Simulation summary

gaseous PbH; PBE0-D3(BJ) (remark: spin-orbit coupling is treated only roughly); Pb-L bond length (L bound through H) 1.845 Å; IAO atomic charge at the Pb centre 0.16 e; atoms-in-molecules (AIM) charge of the central Pb atom 0.38 e